optPBE-vdW gives Pt substituting for Rh (11-fold site) in ScRh6P4 in P-6 (1 in 18) a density of states within about 0.4 eV of the Fermi level of 0.454 states/eV per atom.

PBEsol+U predicts that P substituting for O in PuO2 in Fm-3m (3.12% P) (remark: doubtful) has a density of states within about 0.4 eV of the Fermi level of 0.121 states/eV per atom and a spin polarisation near the Fermi level of 50.14 %.

r²SCAN+D3(BJ) gives TiNbCu intermetallic in P4/nmm a density of states within about 0.4 eV of the Fermi level of 0.818 states/eV per atom.

LDA predicts that hafnium niobium vanadium nitride (HfNb2VN4) in P3m1 has a density of states within about 0.4 eV of the Fermi level of 0.333 states/eV per atom.

r²SCAN+SOC gives ScIrRh6 intermetallic in Fm-3m a density of states within about 0.4 eV of the Fermi level of 0.873 states/eV per atom.

PBEsol predicts that Ni substituting for Al in Pt2CuAl in P4/mmm (1 in 8) has a density of states within about 0.4 eV of the Fermi level of 0.396 states/eV per atom.

rMS-RPBEl gives Hf substituting for Ti in TiTa6W in Pm-3 (1 in 4) a density of states within about 0.4 eV of the Fermi level of 1.000 states/eV per atom.

PBEsol predicts that substitutional arsenic on the platinum site in Pt2Al3 intermetallic in P-3m1 (1 in 18) has a density of states within about 0.4 eV of the Fermi level of 0.232 states/eV per atom.

SCAN predicts that Ti3Rh2Cu2Al intermetallic in Pmm2 has a density of states within about 0.4 eV of the Fermi level of 0.833 states/eV per atom.

HSE06 gives P substituting for Se (site 1 of 2) in Pd5Se4 in P21/c (1 in 16) a density of states within about 0.4 eV of the Fermi level of 0.346 states/eV per atom.

r²SCAN+rVV10 predicts that substitutional vanadium on the chromium site (12-fold site) in chromium carbide (Cr23C6) in Fm-3m (1 in 23) has a density of states within about 0.4 eV of the Fermi level of 0.778 states/eV per atom.

MS0 gives a neutral phosphorus interstitial in palladium molybdenum phosphide (PdMoP2) in P6_3/mmc (32-atom cell) a density of states within about 0.4 eV of the Fermi level of 0.313 states/eV per atom.